amorphous HfO2 slab, bare before O was replaced by 2 Cl at 2.5 per nm², recoil ejection of HfCl from the surface, 19.79 eV recoil along the outward surface normal applied to HfCl as a unit, bridging ligands included, 3 Hf-O, 3 Hf-Cl and 1 Cl-Hf surface bonds, Hf 3.63 Å beneath the topmost atom, 1.19 nm² supercell, T = 0 K, single MD trajectory, fragment taken as the kicked atoms with any ligands carried along, less any that detached by r²SCAN molecular dynamics (remark: may be off, as the trajectory didn't conserve energy well; a learned potential made the glass) -> restoring force on the departing fragment at 13.94 fs 7.40 eV/Å, restoring force on the departing fragment at 25.82 fs 7.67 eV/Å, restoring force on the departing fragment at 40.99 fs 5.75 eV/Å, restoring force on the departing fragment at 58.67 fs 4.08 eV/Å, restoring force on the departing fragment at 79.24 fs 3.68 eV/Å, restoring force on the departing fragment at 103.26 fs 2.97 eV/Å